Calculated properties

## KIO3 (#146)
DSH results
calculated largest Eg near the Fermi energy: 5.883 eV
calculated E_LUMO − E_HOMO: 5.883 eV
lab value: KIO3 (P1): optical gap 4.02 eV (single crystal, 298 K, optical absorption edge)

## In3Ga3Al2P8 (Pm)
GW (G₀W₀@r2SCAN) results
calculated largest Eg near the Fermi energy: 2.000 eV
calculated E_LUMO − E_HOMO: 2.000 eV